First-principles data

| compound | symmetry | system | functional | theoretical band gap [eV] |
|---|---|---|---|---|
| Ca2PbI6 | P-31m | - | DD-RSH-CAM with spin-orbit coupling | 3.9 |
| Ba2CuNiN2 | P21/m | non-spin-polarized | r2SCAN meta-GGA | 0.0 |
| BaGa2SiTe6 | I222 | - | HSE06 hybrid DFT | 0.8 |
| Ba5Cd4Zn6O15 | C2/m | - | r2SCAN meta-GGA | 1.5 |
| magnesite (magnesium carbonate) | - | - | HSE06 hybrid DFT | 7.2 |
| Na3Sc2(PO4)3 | C2/c | - | r2SCAN meta-GGA | 5.3 |
| calcium zirconium oxide | R-3 | - | HSE06 hybrid DFT | 6.5 |
| sodium tetrachloromercurate(II) | Pbam | - | r2SCAN+rVV10 | 2.8 |